r2SCAN run on elemental silicon (Ia-3, No. 206) finished: ε″ (interband, 0.5 eV) = 4.2, ε″ (interband, 0.75 eV) = 1.9, ε″ (interband, 1 eV) = 1.8, ε″ (interband, 1.25 eV) = 2.1, ε″ (interband, 1.5 eV) = 2.3, ε″ (interband, 2 eV) = 4.3